First-principles data

When B2AsSb (space group R3m) (-3% strain applied along the [0001] axis) is calculated with PET-OMat-S+D3(BJ) (machine-learned potential), the strain energy per atom is 12.36 meV per atom and the σ_uniaxial (tensile > 0) is -8.305 GPa.
We ran r2SCAN meta-GGA on zincblende AlP (space group F-43m) (under +2.25% shear between [001] and [110]) and found that its strain energy per atom is 2.119 meV per atom and its shear stress is 1.500 GPa.
When LiF (space group Fm-3m) (+2% biaxial strain in the (111) plane) is calculated with WC, the strain energy per atom is 2.710 meV per atom and the mean in-plane stress (negative in compression) is 3.092 GPa.
When zinc-blende InP (space group F-43m) (+1.5% uniaxial strain along [001], other dimensions held) is calculated with PET-MAD-S 1.6 (machine-learned potential), the strain energy per atom is 1.729 meV per atom and the σ_uniaxial (tensile > 0) is 1.375 GPa.